Simulation summary

We ran r2SCAN+U on BaTbCuO2(BO3) in P4bm (remark: 4f moments left out) and found that its maximum local moment m_max is 0.59 μB, its μ_0M_s is 0.00 T and its energy advantage of parallel spin alignment over the best alternative arrangement is -179 meV per magnetic atom.